First-principles data

With DFT (r2SCAN), we obtain for Li4TiTcO6 (C2/m) a mass per unit volume of 4.27 g/cm3 and a crystal binding energy relative to isolated atoms of 5.28 eV atom⁻¹. Calculations on K3AlZrBr10 (R3m) with DFT (r2SCAN) yield a mass per unit volume of 2.75 g/cm3, a decomposition energy (negative if stable) of 26 meV/atom and a crystal binding energy relative to isolated atoms of 3.39 eV atom⁻¹. With r²SCAN+U, we obtain for PbMnSi2O6 (C2/c) a mass per unit volume of 5.56 g/cm3. Measurements on RbCoO2 (orthorhombic, Pbca) find a density of 4.46 g/cm³ (powder, directly measured, not X-ray density). With r²SCAN+rVV10, we obtain for RbCoO2 (Cmcm) a mass per unit volume of 3.87 g/cm3 and a crystal binding energy relative to isolated atoms of 4.33 eV atom⁻¹.